Computed values

We ran DFT-PBE on HgGeSe2 (Pmn21) (+2.4% biaxial strain in the (001) plane, other dimensions held) (remark: doubtful: it relaxed to a cell whose proportions differ from the given one's by over 8%) and found that its energy relative to the unstrained cell is 2.974 meV/atom and its mean in-plane stress, positive in tension is 0.836 GPa. When orthorhombic Mo$_{2}$WNbSe$_{8}$ (No. 44) ((010) in-plane biaxial strain of +1.5%) is calculated with PBE+D3(BJ), the longest distance from Se to its first shell of neighbours is 2.596 Å and the strain normal to the (010) plane is -0.600 %. When rock-salt AlAs (Fm-3m) is calculated with PBE+D3(BJ), the density of states within about 0.2 eV of the Fermi level is 0.390 states/eV per atom and the mean Fermi velocity is 7.571 10⁵ m/s. We ran PBE+D3(BJ) on δ-MoN (P63mc) and found that its density of states within about 0.4 eV of the Fermi level is 0.405 states/eV per atom.